{"compound": "reaction cyclo[C(CH2CH3)CH(O)CHCHCHCH]* → PhEt* + O* on Ru(10-11)", "system": "PhEt: ethylbenzene", "method": "optB88-vdW//rev-vdW-DF2", "remark": "the same calculation in rev-vdW-DF2 missed its lab check", "transition-state energy relative to the adsorbed reactant [eV]": 0.38}
{"compound": "the reaction SiOC(CF3)(CHC(CF3)(O))* → hfac* + Si* on Ir(111)", "system": "hfac: hexafluoroacetylacetonate", "method": "optB88-vdW//rev-vdW-DF2", "remark": "the same calculation in rev-vdW-DF2 missed its lab check", "transition-state energy relative to the adsorbed reactant [eV]": 0.65}
{"compound": "CH3C(CH2)N* dissociation to CH3C(CH)N* + H* at the (111) surface of molybdenum", "method": "optB88-vdW//rev-vdW-DF2", "remark": "the same calculation in rev-vdW-DF2 missed its lab check", "transition-state energy relative to the adsorbed reactant [eV]": 0.30}
{"compound": "the reaction C6H6* → cyclo[CCHCHCHCHCH]* + H* on Si-terminated tetragonal MoSi2(112) precovered with 16.9 Si per nm²", "system": "1.24 nm² cell", "method": "RPBE//rev-vdW-DF2", "remark": "the surface itself rearranges; the layer rearranges into a lower form than its reference; the layer has a lower arrangement that the search missed; counts from the reactant's rearranged layer; the top may be too high, as its layer is in a higher form than the reactant's; the reactant is unbound in this method, so this means little", "transition-state energy relative to the adsorbed reactant [eV]": 1.82}
{"compound": "the reaction SiCl3I* → SiCl3* + I* on Si-terminated IrSi(011) (axes b < a < c)", "method": "rev-vdW-DF2", "remark": "this method missed its lab check", "transition-state energy relative to the adsorbed reactant [eV]": 0.29, "apparent activation energy relative to the gas-phase reactant [eV]": -0.34}
{"compound": "the reaction BH2Cl* → BH2* + Cl* on Rh(111)", "method": "rev-vdW-DF2", "remark": "this method missed its lab check", "transition-state energy relative to the adsorbed reactant [eV]": 0.43, "apparent activation energy relative to the gas-phase reactant [eV]": -1.85}
{"compound": "surface reaction CH2CHCH2NC* → CH2CHCHNC* + H* on the Ni-terminated δ-Ni2Si(100) surface (axes b < a < c)", "method": "RPBE//rev-vdW-DF2", "transition-state energy relative to the adsorbed reactant [eV]": 1.04}
{"compound": "reaction AlH(Cp)* → AlH* + (Cp)* on Al-terminated θ-CuAl2(001)", "method": "RPBE//rev-vdW-DF2", "transition-state energy relative to the adsorbed reactant [eV]": 0.56}